1. Bi_1 on Co(0001): r2SCAN+rVV10 (remark: this method missed its lab check on barriers; the program warned about an electronic state) lowest hopping diffusion barrier 0.057 eV
2. single Cu adatom on Cu(111) with a 3:1 Cu:Zn mixed surface layer: RPBE (remark: not checked against measurements; the added element's arrangement is assumed) lowest hopping diffusion barrier 0.185 eV
3. lone W adatom on 1.5% biaxially compressed Mo(110): PBEsol (remark: not checked against measurements) lowest hopping diffusion barrier 0.702 eV
4. single Mo adatom on a pseudomorphic Mo bilayer on the Ta(110) surface: PBEsol (remark: not checked against measurements; the added element's arrangement is assumed) lowest hopping diffusion barrier 0.637 eV
5. Ni_1 on W(110): r2SCAN+rVV10 (remark: this method missed its lab check on barriers) lowest hopping diffusion barrier 0.491 eV
6. Cu_1 on Ru(0001): RPBE (remark: the same calculation in r2SCAN+rVV10 missed its lab check on barriers) lowest hopping diffusion barrier 0.101 eV
7. Cu_1 on Ag(111): r2SCAN+rVV10 (remark: this method missed its lab check on barriers) lowest hopping diffusion barrier 0.082 eV
8. a single Mo adatom on bare NiSi(010), in the setting Pnma, whose b is the shortest axis: RPBE (remark: the same calculation in r2SCAN+rVV10 missed its lab check on barriers; the thin slab distorts; the surface is metastable, as it has a lower form) lowest hopping diffusion barrier 1.815 eV
9. single Pt adatom on a pseudomorphic Pt bilayer on the Ir(111) surface: r2SCAN+rVV10 (remark: not checked against measurements; the added element's arrangement is assumed) lowest hopping diffusion barrier 0.272 eV
10. a single W adatom on monolayer WS2: HSE06//r2SCAN+rVV10 (remark: the same calculation in r2SCAN+rVV10 missed its lab check on barriers; the adatom is metastable, as it's lower once it enters or rearranges the surface) lowest hopping diffusion barrier 0.247 eV
11. a single N adatom on bare TiN(111), ending in Ti: RPBE (remark: the same calculation in r2SCAN+rVV10 missed its lab check on barriers; the program warned about an electronic state; the slab's magnetism may be an artefact) lowest hopping diffusion barrier 0.722 eV